{"formula": "CsOsF6", "sg": "R-3", "case": "+3% uniaxial strain along [1-100], other dimensions held", "xc": "GAM", "calculated band gap [eV]": 1.68}
{"formula": "Cd6SeTe5", "sg": "R3", "xc": "r2SCAN meta-GGA", "calculated band gap [eV]": 1.08}
{"formula": "ScHfN", "sg": "P3m1", "xc": "optB88-vdW", "calculated band gap [eV]": 0.00}
{"formula": "Rb4PdPtSe4", "sg": "C2/m", "xc": "HSE06 hybrid DFT", "calculated band gap [eV]": 1.70}
{"formula": "Ta3VC4", "sg": "Pm-3m", "xc": "HSE06 hybrid DFT", "calculated band gap [eV]": 0.00}
{"formula": "GePTe3", "sg": "R-3", "case": "+3% biaxial strain in the (0001) plane", "xc": "vdW-DF3-opt2", "calculated band gap [eV]": 0.00}
{"formula": "In2CuGa3O6", "sg": "C2/m", "case": "+3% biaxial strain in the (001) plane", "xc": "r2SCAN+SOC", "calculated band gap [eV]": 0.00}
{"formula": "SrAlLaIn", "sg": "P4mm", "xc": "SCAN+rVV10", "calculated band gap [eV]": 0.00}
{"formula": "orthorhombic Bi2SiO5", "sg": "Cmc2_1", "case": "-1.5% biaxial strain in the (100) plane", "xc": "HSE06 hybrid DFT", "calculated band gap [eV]": 4.21}
{"formula": "AuCuSn", "sg": "Imm2", "xc": "HISS+SOC", "calculated band gap [eV]": 0.00}
{"formula": "Y4Au3Li", "sg": "P4/mmm", "case": "+1.2% biaxial strain in the (001) plane", "xc": "vdW-DF-C09", "calculated band gap [eV]": 0.00}
{"formula": "MgSnP2O8", "sg": "C2/m", "case": "-0.5% biaxial strain in the (100) plane", "xc": "DFT (PBEsol)", "calculated band gap [eV]": 2.97}